compound; symmetry; theory; result
Ag2HgSiS4; No. 121; r2SCAN meta-GGA; "shear modulus 17 GPa; Young's modulus 46 GPa"
Ca(OH)Cl; No. 186; r2SCAN meta-GGA; bulk modulus 46 GPa